HSE06 ΔSCF gives an N atom (bonded to 3 Si at 1.73 to 1.80 Å; 1.8 Å from the defect's centre; 1.7 Å into the amorphous Si3N4 from the interface at the N face (000-1) of Al0.25Ga0.75N) at a Si dangling bond (backed by three N) (charge +1; 0.6 Å into the amorphous Si3N4 from the interface at the N face (000-1) of Al0.25Ga0.75N) in a stack of Si3N4/Al0.25Ga0.75N stack with interfaces on the polar Al0.25Ga0.75N faces (remark: atoms' shifts narrowly missed their lab check; one small model of the interface; includes this model's interface dipole) a core-level N 1s binding-energy shift (relative to the mean line inside the Al0.25Ga0.75N without the defect) of 1.12 eV.
ωB97X-D3(BJ) gives gaseous AsF2Cl⁻ (doublet, anion of: chlorodifluoroarsine) a harmonic wavenumber (mode 1 of 6 in ascending order) of 70 cm-1, a harmonic wavenumber (mode 2 of 6 in ascending order) of 133 cm-1, a harmonic wavenumber (mode 3 of 6 in ascending order) of 196 cm-1, a harmonic wavenumber (mode 4 of 6 in ascending order) of 292 cm-1, a harmonic wavenumber (mode 5 of 6 in ascending order) of 487 cm-1 and a harmonic wavenumber (mode 6 of 6 in ascending order) of 652 cm-1.
r2SCAN+rVV10 gives a loss peak (mostly the Si-H stretch of SiH bonded to three C) in the infrared difference spectrum (after less before, reacting groups only, field normal to the surface, 20 cm-1 line width) of the step SiH2(g) + H* → SiH3* (at a surface Si atom at a step's edge; with very narrow terraces) on H-covered 4H-SiC(000-1) with bilayer steps (2.6 nm² cell) (remark: the product may have lower forms) a harmonic wavenumber of 2132 cm-1.
PBE0-D3(BJ)//ωB97X-D3(BJ) gives Cl atom loss from gaseous RuClBr2 to form RuBr2 (remark: not checked against measurements) a bond dissociation energy at 0 K of 2.55 eV.
ωB97M-V//ωB97X-D3(BJ) gives the unimolecular decomposition ReI3⁻ → I + ReI2⁻ in vacuum (remark: not checked against measurements) a dissociation energy at 0 K of 2.49 eV.
DFT-r2SCAN gives Ge [Fd-3m] (in tension along [111], other stresses relaxed) a transverse strain (perpendicular to the load and to [1-10], at 1% tensile strain) of -0.1 %, a transverse strain (perpendicular to the load and to [1-10], at 2.5% tensile strain) of -0.3 %, a transverse strain (perpendicular to the load and to [1-10], at 5% tensile strain) of -0.6 %, a transverse strain (perpendicular to the load and to [1-10], at 7.5% tensile strain) of -0.8 %, a transverse strain (perpendicular to the load and to [1-10], at 10% tensile strain) of -1.0 % and a transverse strain (perpendicular to the load and to [1-10], at 12.5% tensile strain) of -1.1 %.
r2SCAN+rVV10 gives non-polar orthorhombic (Pbcn) HfO2 with La on 6.25% of the cation sites, Al on 6.25% of the cation sites and compensating vacancies on 3.12% of the O sites (stress-free, one quasi-random Hf28La2Al2O62 cell) (remark: not checked against measurements; the polar phase is strongly distorted) an energy relative to the polar Pca21 phase of 50.4 meV per formula unit.
HSE06-D3(BJ)//r2SCAN+rVV10 predicts that the etch step (*Ge)2(*GeH)SiH + H2O2(g) → (*Ge)(*GeH)SiH(OH) + *Ge(OH) (H2O2 breaking the Si-Ge back bond; Ge in place of three of the site's Si neighbours) on silicon (100)-(2×1) with a single hydrogen on each dimer atom (1.18 nm² cell) (remark: not checked against measurements) has an adsorption energy before reaction (negative if bound) of -0.26 eV and a reaction energy (from the separated reactants to the product) of -3.55 eV.